| crystal | symmetry | system | theory | remark | result |
|---|---|---|---|---|---|
| Sc5As4Se | Immm | (010) surface, 10.8 Å film | BEEF-vdW | - | electronic DOS in a window of about ±0.2 eV centered on the Fermi energy 0.252 states/eV per atom |
| InAu2Th | - | (110)-cut slab, around 12 Å in thickness | DFT (r2SCAN) | - | electronic DOS in a window of about ±0.2 eV centered on the Fermi energy 0.539 states/eV per atom |
| trigonal Ca4Sr2Ba | P3m1, No. 156 | (11-20)-oriented surface, slab thickness = 8.0 Å | DFT (PBEsol) | doubtful | electronic DOS in a window of about ±0.2 eV centered on the Fermi energy 1.454 states/eV per atom |
| monoclinic NiRhY4 | C2/c, No. 15 | (010)-oriented surface, slab thickness = 13.1 Å | DFT (PBEsol) | - | electronic DOS in a window of about ±0.2 eV centered on the Fermi energy 1.082 states/eV per atom |
| hexagonal InPtTh | P-62m, No. 189 | (10-10)-oriented surface, slab thickness = 19.5 Å | DFT (PBEsol) | - | electronic DOS in a window of about ±0.2 eV centered on the Fermi energy 0.624 states/eV per atom |
| orthorhombic NiCo6Ti5 | Immm, No. 71 | (001)-oriented surface, slab thickness = 17.8 Å | DFT (r2SCAN) | - | electronic DOS in a window of about ±0.2 eV centered on the Fermi energy 0.789 states/eV per atom |
| tetragonal SnSc2O2 | I4/mmm, No. 139 | (100)-oriented surface, slab thickness = 5.3 Å | DFT (PBEsol) | - | electronic DOS in a window of about ±0.2 eV centered on the Fermi energy 0.407 states/eV per atom |
| tetragonal CuMo | P4/mmm, No. 123 | (110)-oriented surface, slab thickness = 9.0 Å | hybrid DFT (HSE06) | - | electronic DOS in a window of about ±0.2 eV centered on the Fermi energy 0.811 states/eV per atom |
| rhombohedral In3Se | R-3m, No. 166 | (10-10)-oriented surface, slab thickness = 4.5 Å | hybrid DFT (HSE06) | - | electronic DOS in a window of about ±0.2 eV centered on the Fermi energy 0.221 states/eV per atom |
| HfFeGe | P4/nmm | (100) surface, 9.6 Å film | DFT-LDA | - | electronic DOS in a window of about ±0.2 eV centered on the Fermi energy 0.837 states/eV per atom; spin polarisation near the Fermi level -11.21 %; max. atomic spin moment m_s 1.143 μB |
| rhombohedral FePtO2 | R-3m, No. 166 | (11-20)-oriented surface, slab thickness = 8.3 Å | DFT (r2SCAN) | doubtful | electronic DOS in a window of about ±0.2 eV centered on the Fermi energy 0.498 states/eV per atom |
| tetragonal InPd2SrSi | P4/nmm, No. 129 | (100)-oriented surface, slab thickness = 6.5 Å | optB88-vdW | - | electronic DOS in a window of about ±0.2 eV centered on the Fermi energy 0.513 states/eV per atom |